NbAl$_3$ (niobium trialuminide) (I4/mmm), (211) facet, outer planes as cut: Nb/Al/Al/Al at depths of 0.0/0.4/0.8/1.3 Å, axes: 3.8 × 3.8 × 8.6 Å; r2SCAN+rVV10//rev-vdW-DF2 (remark: not checked against measurements); surface energy per unit area (at mid-range chemical potentials) 2.9 J/m^2